First-principles data

crystal & system & method & remark & vibrational zero-point term in the forward activation barrier for ¹H [eV] & zero-point energy correction to the forward activation energy, with deuterium [eV] & zero-point contribution to the barrier of the back reaction with hydrogen [eV] & zero-point energy correction to the reverse barrier for deuterium [eV] & ZPE correction to the reaction energy (H) [eV] & ΔE$_{ZPE}$ (reaction, D) [eV] \\
\hline
an O vacancy near the interface of amorphous HfO2 on amorphous SiO2 & 2.7 Å into the amorphous HfO2 from interface 1, total charge 0, reaction: the O vacancy + H2 → 2 H on its cations & r²SCAN & one path at one site in one model; only H's modes are counted, with one too many at the saddle; not checked against measurements & -0.051 & -0.036 & -0.038 & -0.027 & -0.013 & -0.009 \\
regular In–O bond near the interface between amorphous In$_{2}$O$_{3}$ and amorphous HfO$_{2}$ on top of it & 1.1 Å into the amorphous In2O3 from interface 2, total charge 0, reaction: In-O + H2 → In-H + H-O & r²SCAN & one path at one site in one model; an end point may not be fully relaxed; only H's modes are counted; not checked against measurements & -0.064 & -0.045 & -0.136 & -0.096 & 0.072 & 0.051 \\
Ge dangling bond with mixed back-bonding (two O, one Ge) near GeO$_{2}$-covered Ge(001), model 2 & 1.1 Å into the amorphous GeO2 from interface 1, total charge 0, reaction: Ge• + H2 → Ge-H + H & r²SCAN & one path at one site in one model; the products have a lower arrangement; only H's modes are counted; not checked against measurements & -0.113 & -0.080 & -0.008 & -0.006 & -0.105 & -0.074 \\
an N dangling bond (backed by two Si and one Ga) near the interface of Si3N4 on the polar faces of GaN & 1.1 Å into the amorphous Si3N4 from interface 1, the Ga face, (0001), of GaN against Si3N4, total charge 0, reaction: N-H + H′2 → N-H′ + HH′ & r²SCAN & one path at one site in one model; only H's modes are counted; not checked against measurements & -0.042 & -0.030 & -0.042 & -0.030 & 0.000 & 0.000 \\
an O vacancy near the interface of amorphous SiO2 on amorphous InGaZnO4 (model 2) & 1.3 Å into the amorphous InGaZnO4 from interface 2, total charge 0, reaction: the O vacancy + H2 → 2 H on its cations & r²SCAN & one path at one site in one model; an end point may not be fully relaxed; more than one step, with one saddle converged; the path dips below its start; only H's modes are counted; not checked against measurements & -0.127 & -0.090 & -0.061 & -0.043 & -0.066 & -0.047 \\
oxygen vacancy near the a-HfO$_{2}$/a-InGaZn$_{4}$O$_{7}$ interface & 1.0 Å into the amorphous HfO2 from interface 1, total charge +1, reaction: H in the O vacancy → the vacancy + H on a nearby anion & r²SCAN & one path at one site in one model; only H's modes are counted; not checked against measurements & -0.070 & -0.050 & -0.120 & -0.085 & 0.050 & 0.035 \\
gallium dangling bond back-bonded to three nitrogen atoms near the interface of SiO$_{2}$ on polar GaN faces & 0.7 Å into the GaN from interface 1, the Ga face, (0001), of GaN against SiO2, total charge 0, reaction: among the atoms of Ga• + HF, a step that breaks N-Ga, Ga-F and O-H and forms Ga-H, Ga-F and Ga-O & r²SCAN & one path at one site in one model; a more direct path may be much lower; more than one step, with one saddle converged; only H's modes are counted, with one too many at the saddle; not checked against measurements & -0.212 & -0.150 & -0.108 & -0.076 & -0.104 & -0.074 \\
trivalent Si center back-bonded to two Si atoms and one O atom near the Si(001)/HfO$_{2}$ interface & 0.6 Å into the Si from interface 2, the lower (001) face of Si against HfO2, total charge 0, reaction: Si-H → bare Si + H in a nearby bond & r²SCAN & one path at one site in one model; only H's modes are counted; the same calculation in HSE06 missed its lab check & -0.054 & -0.039 & -0.049 & -0.035 & -0.006 & -0.004 \\
an O vacancy near the interface of amorphous Al2O3 on amorphous InGaZn4O7 & 6.4 Å into the amorphous InGaZn4O7 from interface 1, total charge 0, reaction: the O vacancy + H2 → 2 H on its cations & r²SCAN & one path at one site in one model; only H's modes are counted; not checked against measurements & -0.097 & -0.069 & -0.077 & -0.055 & -0.020 & -0.014 \\
V_O near the interfaces of a HfO$_{2}$/SiO$_{2}$ bilayer on Si(110) & 0.5 Å into the amorphous SiO2 from interface 1, the upper (110) face of Si against SiO2, total charge 0, reaction: Si-Si + H2 → Si-H + H-Si & r²SCAN & one path at one site in one model; only H's modes are counted; not checked against measurements & -0.056 & -0.039 & -0.107 & -0.076 & 0.052 & 0.036 \\
an O vacancy near the interface of amorphous Al2O3 on bixbyite In2O3(001) & 2.4 Å into the bixbyite In2O3 from interface 1, total charge +1, reaction: H in the O vacancy → the vacancy + H on a nearby anion & r²SCAN & one path at one site in one model; the products have a lower arrangement; only H's modes are counted; not checked against measurements & -0.042 & -0.030 & -0.174 & -0.123 & 0.132 & 0.093 \\
a regular O atom near the interface of amorphous Al2O3 on amorphous In3GaZn2O8 & 2.1 Å into the amorphous Al2O3 from interface 2, total charge +1, reaction: O-H → H on another O, sought towards the channel's middle & r²SCAN & one path at one site in one model; only H's modes are counted; not checked against measurements & -0.125 & -0.088 & -0.145 & -0.102 & 0.020 & 0.014 \\
a regular O atom near the interface of amorphous Al2O3 on amorphous InGaZnO4 & 1.6 Å into the amorphous InGaZnO4 from interface 2, total charge +1, reaction: O-H → H on another O, sought towards the channel's middle & r²SCAN & one path at one site in one model; an end point may not be fully relaxed; may include a change elsewhere in the stack; the reactants have a lower arrangement; the products have a lower arrangement; only H's modes are counted; not checked against measurements & -0.136 & -0.096 & -0.133 & -0.094 & -0.002 & -0.002 \\
Ge dangling bond back-bonded to three Ge atoms near the HfO$_{2}$/Ge(001) interface & 0.7 Å into the Ge from interface 2, the lower (001) face of Ge against HfO2, total charge +1, reaction: Ge-H + H in a bond of the channel → bare Ge + H2 & r²SCAN & one path at one site in one model; an end point may not be fully relaxed; may include a change elsewhere in the stack; more than one step, with one saddle converged; the path dips below its end; the reactants have a lower arrangement; only H's modes are counted; not checked against measurements & -0.084 & -0.059 & -0.070 & -0.049 & -0.014 & -0.010 \\
threefold-coordinated As atom (two Ga neighbors, one Al neighbor, one dangling bond) near the Al$_{2}$O$_{3}$/As-terminated GaAs(001) interface & 1.0 Å into the GaAs from interface 2, the lower As-terminated (001) face of GaAs against Al2O3, total charge 0, reaction: As• + H2 → As-H + H & r²SCAN & one path at one site in one model; the released atom ends up bonded, not free; only H's modes are counted, with one too many at the saddle; not checked against measurements & -0.058 & -0.041 & -0.053 & -0.038 & -0.005 & -0.004 \\
near-interface N-Ga3 dangling bond for Al₂O₃ on Al₀.₂₅Ga₀.₇₅N(0001) & 1.0 Å into the Al0.25Ga0.75N from interface 2, the N face, (000-1), of Al0.25Ga0.75N against Al2O3, total charge 0, reaction: N• + H2 → N-H + H & r²SCAN & one path at one site in one model; a doubtful saddle; no saddle lies above both ends; the start was held apart, and is no minimum; only H's modes are counted; not checked against measurements & 0.000 & 0.000 & -0.013 & -0.009 & 0.013 & 0.009 \\